First-principles data

InPdCa<sub>2</sub> in P4/mmm, tetragonal, mercury incorporated on the indium sublattice, substitution level 1/8 by r2SCAN+SOC => average DOS within approximately ±0.4 eV of the Fermi level 0.482 states/eV per atom
niobium monoxide in Pm-3m, cubic, phosphorus incorporated on the oxygen sublattice, 4.17% P substitution by OFR2 => average DOS within approximately ±0.4 eV of the Fermi level 0.389 states/eV per atom
AlNiRuNb in F-43m, cubic, (110)-oriented surface, slab thickness = 10.7 Å by BLYP (remark: doubtful: it includes the strain energy of another functional's geometry) => surface energy 1.4 J m-2
Ba<sub>4</sub>GeBr<sub>4</sub> in C2/m, monoclinic, neutral barium vacancy (next to 5 Br and 1 Ge), 27-atom host supercell by PBEsol (remark: doubtful: the moment doesn't fit the electron count, so bands are partly filled on this k-mesh) => total spin magnetic moment of the cell 1 μB, largest local spin magnetic moment μ<sub>spin</sub> 0.473 μB
PdRh<sub>2</sub>Ti<sub>3</sub> in P4/mmm, tetragonal, (110)-oriented surface, slab thickness = 8.2 Å by r2SCAN => surface energy 1.9 J m-2
Pt<sub>8</sub>V in I4/mmm, tetragonal, (110)-oriented surface, slab thickness = 17.6 Å by HSE06 => E<sub>vac</sub> − E<sub>F</sub> 5.4 eV
double perovskite CaHe<sub>2</sub>ZrF<sub>6</sub>, neutral calcium vacancy, 40-atom host supercell, chemical potentials taken from the elemental phases by PBEsol (remark: doubtful: the cell's symmetry or starting geometry may have kept it from a lower structure) => ΔE<sub>f</sub> 15.4 eV
PdK<sub>2</sub>Te<sub>2</sub> in Immm, orthorhombic, (100)-oriented surface, slab thickness = 10.0 Å by vdW-DF-cx (remark: doubtful) => E<sub>vac</sub> − E<sub>F</sub> 3.3 eV
Ga<sub>2</sub>In<sub>6</sub>Sr in P4/mmm, tetragonal, neutral interstitial hydrogen atom, 36-atom host supercell by r2SCAN+D3(BJ) => average DOS within approximately ±0.4 eV of the Fermi level 0.397 states/eV per atom
Al<sub>4</sub>NiYGe<sub>2</sub> in R-3m, rhombohedral by r2SCAN => average DOS within approximately ±0.2 eV of the Fermi level 0.167 states/eV per atom
Hf2Zr3C5 in C2/m, (100) surface, 4.7 Å film by HSE06 => theoretical bandgap 0.0 eV
Pt<sub>4</sub>V in I4/m, tetragonal, (110)-oriented surface, slab thickness = 4.3 Å by PBEsol => average DOS within approximately ±0.2 eV of the Fermi level 1.597 states/eV per atom
LiBaP in P63/mmc, (11-20) surface, 4.5 Å film by HSE06 => theoretical smallest direct gap 0.698 eV
Sr<sub>5</sub>Si<sub>2</sub>Bi in I4/mcm, tetragonal by LDA => average DOS within approximately ±0.4 eV of the Fermi level 0.349 states/eV per atom
Cd5Hg3S4Se4 in R3m, As substituting for Se (site 2 of 4), 1 in 12 by PET-MAD-S 1.6 (machine-learned potential) => energy of substitution 1.3 eV
Sn<sub>2</sub>S<sub>3</sub>Te in Pm, monoclinic, germanium incorporated on the tin sublattice (site 2 of 4), substitution level 1/8 by r2SCAN+rVV10 => energy of substitution 1.1 eV
Mg4STe3 in Pmm2, P substituting for S, 1 in 4 by LDA => total spin magnetic moment of the cell 1 μB, largest local spin magnetic moment μ<sub>spin</sub> 0.653 μB
Ni<sub>3</sub>CoFe<sub>2</sub> in Cmmm, orthorhombic, (100)-oriented surface, slab thickness = 5.2 Å by MEAM (force field) => surface energy 2.1 J m-2
FeB-type titanium monosilicide, (110)-oriented surface, slab thickness = 7.9 Å by r2SCAN => surface energy 1.9 J m-2
Nb2CN in Cmc21, (110) surface, 12.4 Å film by PBEsol => E<sub>vac</sub> − E<sub>F</sub> 3.0 eV
HfZnN<sub>2</sub> in I-42d, tetragonal, neutral zinc-on-hafnium antisite, 32-atom host supercell by PBEsol (remark: doubtful) => total spin magnetic moment of the cell 0.195 μB, largest local spin magnetic moment μ<sub>spin</sub> 0.018 μB
Ta3Si2 in P4/mbm, neutral Ta-on-Si antisite, 30-atom cell, Si-rich by SevenNet-l3i5 (machine-learned potential) => ΔE<sub>f</sub> 3.6 eV
Zn<sub>3</sub>CdSe<sub>4</sub> in Cm, monoclinic, aluminum incorporated on the zinc sublattice (site 1 of 3), substitution level 1/12 by SevenNet-l3i5 (machine-learned potential) => energy of substitution -0.5 eV
RuTa<sub>2</sub> in I4/mmm, tetragonal, (001)-oriented surface, slab thickness = 9.7 Å by r2SCAN => mean nearest-neighbor separation 2.687 Å, film thickness (nucleus to nucleus) 7.803 Å, separation of the closest pair of atoms 2.653 Å